According to HSE06 on r²SCAN geometries, an O atom (neighbours Ga at 1.84 Å (which has 4 O), Zn at 1.85 Å (4 O), Zn at 1.96 Å (4 O); H at 2.24 Å; 2.24 Å from the defect) at interstitial H (charge 0; as H on metal; nearest metals Zn at 1.7 Å, Zn at 1.7 Å, Ga at 3.0 Å, Zn at 3.3 Å and In at 3.4 Å) in low-density a-InGaZnO4 model with ρ = 5.53 g·cm⁻³ (remark: a learned potential made the glass; the structure isn't a minimum in HSE06; this form is never the stable one in HSE06) has a spin-up minus spin-down s-electron count in the atomic PAW sphere of 0.008 electrons and a l = 1 projected spin population in the atom's PAW augmentation sphere of 0.130 electrons. At the r2SCAN meta-GGA level, a Ga atom (neighbours O at 1.86, 1.87, 1.88 and 1.89 Å; nearest metal Ga at 2.98 Å; 3.97 Å from the defect) at an O vacancy holding one H (charge 0; as H on metal; the missing O was bonded to 2 In, 1 Ga and 1 Zn; nearest metals In at 2.0 Å, In at 2.1 Å, In at 2.5 Å, Zn at 2.6 Å and Ga at 3.2 Å) in a-In–Ga–Zn–O with cation ratio In:Ga:Zn = 3:1:1 (remark: a learned potential made the glass; this form is never the stable one in HSE06) shows a spin-up minus spin-down s-electron count in the atomic PAW sphere of 0.003 electrons, a l = 1 projected spin population in the atom's PAW augmentation sphere of 0.004 electrons and a d-orbital spin population in the atom's PAW sphere of 0.002 electrons. At the LAK on r²SCAN geometries level, an In atom (neighbours O at 2.08, 2.16, 2.20, 2.28 and 2.31 Å; nearest metal Ga at 3.01 Å; 2.01 Å from the defect) at an O vacancy (charge +1; the missing O was bonded to 2 In and 2 Ga; nearest metals Ga at 1.9 Å, In at 2.0 Å, In at 2.6 Å, Ga at 2.7 Å and Zn at 3.0 Å) in amorphous In-Ga-Zn oxide (In:Ga:Zn = 2:3:1) (remark: a learned potential made the glass; this form is never the stable one in HSE06) shows a spin-up minus spin-down s-electron count in the atomic PAW sphere of 0.046 electrons, a l = 1 projected spin population in the atom's PAW augmentation sphere of 0.047 electrons and a d-orbital spin population in the atom's PAW sphere of 0.009 electrons. At the LAK on r²SCAN geometries level, an O atom (neighbours Ga at 1.84 Å (which has 3 O), Zn at 1.92 Å (4 O), Zn at 1.96 Å (4 O); 2.9 Å from the defect) at an O vacancy (charge +1; the missing O was bonded to 1 Ga and 2 Zn; nearest metals Ga at 1.8 Å, Zn at 1.9 Å, Zn at 2.6 Å, Zn at 2.8 Å and Zn at 2.9 Å) in amorphous Ga-Zn oxide (Ga:Zn = 1:5) (remark: a learned potential made the glass; this form is never the stable one in HSE06) shows a spin-up minus spin-down s-electron count in the atomic PAW sphere of 0.005 electrons and a l = 1 projected spin population in the atom's PAW augmentation sphere of 0.060 electrons. According to LAK on r²SCAN geometries, a Zn atom (neighbours O at 1.88, 1.94, 1.95 and 2.36 Å; nearest metal Ga at 2.96 Å; 4.4 Å from the defect) at an O vacancy (charge +1; the missing O was bonded to 3 Ga; nearest metals Ga at 1.9 Å, Ga at 1.9 Å, Ga at 2.1 Å, Ga at 3.5 Å and Ga at 3.6 Å) in a-In–Ga–Zn–O with cation ratio In:Ga:Zn = 1:3:2 (remark: a learned potential made the glass; this form is never the stable one in HSE06) has a spin-up minus spin-down s-electron count in the atomic PAW sphere of 0.004 electrons, a l = 1 projected spin population in the atom's PAW augmentation sphere of 0.002 electrons and a d-orbital spin population in the atom's PAW sphere of 0.002 electrons. At the LAK on r²SCAN geometries level, an O atom (neighbours Ga at 1.81 Å (which has 3 O), Ga at 1.83 Å (3 O), Zn at 2.04 Å (4 O); 2.63 Å from the defect) at an O vacancy holding one H (charge 0; as H on metal; the missing O was bonded to 1 Ga and 3 Zn; nearest metals Ga at 1.8 Å, Zn at 1.9 Å, Zn at 2.2 Å, Zn at 2.7 Å and Zn at 3.3 Å) in a-In–Ga–Zn–O with cation ratio In:Ga:Zn = 1:3:6 (remark: a learned potential made the glass; this form is never the stable one in HSE06) shows a spin-up minus spin-down s-electron count in the atomic PAW sphere of 0.004 electrons and a l = 1 projected spin population in the atom's PAW augmentation sphere of 0.060 electrons. At the LAK on r²SCAN geometries level, a Ga atom (neighbours O at 1.84, 1.87, 1.88 and 1.89 Å; nearest metal In at 2.95 Å; 4.27 Å from the defect) at an O vacancy (charge +1; the missing O was bonded to 1 In and 2 Ga; nearest metals Ga at 1.5 Å, Ga at 1.9 Å, In at 2.4 Å, Ga at 3.5 Å and Ga at 3.5 Å) in amorphous In-Ga oxide (In:Ga = 1:2) (remark: a learned potential made the glass; this form is never the stable one in HSE06) shows a spin-up minus spin-down s-electron count in the atomic PAW sphere of 0.006 electrons, a l = 1 projected spin population in the atom's PAW augmentation sphere of 0.007 electrons and a d-orbital spin population in the atom's PAW sphere of 0.001 electrons. At the LAK on r²SCAN geometries level, an In atom (neighbours O at 2.08, 2.10, 2.17, 2.17 and 2.25 Å; nearest metal In at 2.98 Å; 2.09 Å from the defect) at an O vacancy (charge +1; the missing O was bonded to 2 In and 1 Ga; nearest metals In at 1.9 Å, In at 2.1 Å, Ga at 2.3 Å, In at 3.3 Å and In at 3.7 Å) in a-In–Ga–Zn–O with cation ratio In:Ga:Zn = 3:1:2 (remark: a learned potential made the glass; it may ionize in a larger cell; this form is never the stable one in HSE06) shows a spin-up minus spin-down s-electron count in the atomic PAW sphere of 0.034 electrons, a l = 1 projected spin population in the atom's PAW augmentation sphere of 0.042 electrons and a d-orbital spin population in the atom's PAW sphere of 0.012 electrons. At the HSE06 on r²SCAN geometries level, an In atom (neighbours O at 2.08, 2.09, 2.10, 2.31, 2.44 and 2.61 Å; nearest metal Ga at 3.11 Å; 6.82 Å from the defect) at an O vacancy holding one H (charge 0; as H on metal; the missing O was bonded to 3 Ga; nearest metals Ga at 1.6 Å, Ga at 1.9 Å, Ga at 2.3 Å, Ga at 3.4 Å and Ga at 3.6 Å) in a-In-Ga-O (cation ratio In:Ga = 1:5) (remark: a learned potential made the glass; this form is never the stable one in HSE06) shows a spin-up minus spin-down s-electron count in the atomic PAW sphere of 0.002 electrons, a l = 1 projected spin population in the atom's PAW augmentation sphere of 0.001 electrons and a d-orbital spin population in the atom's PAW sphere of 0.000 electrons. At the LAK on r²SCAN geometries level, an In atom (neighbours O at 2.06, 2.08, 2.15, 2.31 and 2.35 Å; nearest metal Zn at 2.94 Å; 5.23 Å from the defect) at an O vacancy (charge +1; the missing O was bonded to 2 In and 3 Zn; nearest metals Zn at 1.9 Å, In at 2.2 Å, Zn at 2.4 Å, Zn at 2.6 Å and In at 2.6 Å) in a-In-Zn-O (cation ratio In:Zn = 1:1) (remark: a learned potential made the glass; it may ionize in a larger cell; this form is never the stable one in HSE06) shows a spin-up minus spin-down s-electron count in the atomic PAW sphere of 0.002 electrons, a l = 1 projected spin population in the atom's PAW augmentation sphere of 0.001 electrons and a d-orbital spin population in the atom's PAW sphere of 0.000 electrons. At the HSE06 on r²SCAN geometries level, an O atom (neighbours Ga at 1.83 Å (which has 4 O), Ga at 1.88 Å (3 O), Zn at 2.09 Å (4 O); 2.89 Å from the defect) at an O vacancy (charge +1; the missing O was bonded to 3 Ga; nearest metals Ga at 1.6 Å, Ga at 2.3 Å, Ga at 2.5 Å, Ga at 2.9 Å and Ga at 3.3 Å) in a-Ga-Zn-O (cation ratio Ga:Zn = 5:1) (remark: a learned potential made the glass; it may ionize in a larger cell; this form is never the stable one in HSE06) shows a spin-up minus spin-down s-electron count in the atomic PAW sphere of 0.008 electrons and a l = 1 projected spin population in the atom's PAW augmentation sphere of 0.052 electrons. At the HSE06 on r²SCAN geometries level, a Ga atom (neighbours O at 1.86, 1.89, 1.89, 1.94 and 2.03 Å; nearest metal Ga at 2.66 Å; 3.52 Å from the defect) at an O vacancy (charge +1; the missing O was bonded to 2 Ga; nearest metals Ga at 1.7 Å, Ga at 1.9 Å, Ga at 3.0 Å, Ga at 3.5 Å and Ga at 3.6 Å) in amorphous Ga2O3 (remark: a learned potential made the glass; this form is never the stable one in HSE06) shows a spin-up minus spin-down s-electron count in the atomic PAW sphere of -0.001 electrons, a l = 1 projected spin population in the atom's PAW augmentation sphere of -0.001 electrons and a d-orbital spin population in the atom's PAW sphere of 0.000 electrons.